1. Si-O bond-breaking step in wet etching of Al silicate by aqueous H3PO4 (cluster model Si(OH)3-OAl(OH)2(H2O)), 3 further explicit waters, etchant at 1 mol/L, associative path: PBE0-D3(BJ)/SMD//B3LYP-D4 (remark: this method missed its lab check; includes the metal's uptake of water; the metal may hold too few waters; forms with a further bridge, which can be much lower, were left out) relative Gibbs energy of TS1 (Si-O bond forming and H transfer, 25 °C, separated reactants taken as zero) 24.2 kJ/mol, Gibbs free energy of the intermediate (adduct) relative to the separated reactants at 25 °C 22.4 kJ/mol, G_rel(TS2) at 25 °C (Si–O bond rupture, isolated reactants = 0) 39.0 kJ/mol